Simulation summary

tetragonal Co4Fe3Ni (space group P-4m2) | PBEsol | V/N: 11 Å³/atom
monoclinic AuPS2 (space group Pm) | r2SCAN+D3(BJ) | V/N: 22 Å³/atom
tetragonal BaSrRu2O6 (space group I-42m) | r2SCAN | V/N: 13 Å³/atom
orthorhombic WReSe4 (space group Pmmn) | r2SCAN+D3(BJ) | V/N: 20 Å³/atom
Mo2O2Br3Cl5 (space group P1) | r2SCAN+rVV10 | V/N: 24 Å³/atom
triclinic Mg2ZnCoF8 (space group P-1) | SevenNet-0 (machine-learned potential) | V/N: 12 Å³/atom
monoclinic PtTa2S6 (space group C2/m) | r2SCAN+D3(BJ) | V/N: 19 Å³/atom
tetragonal Ti2MoFe (space group P4/mmm) | PET-OMat-S (machine-learned potential) | V/N: 14 Å³/atom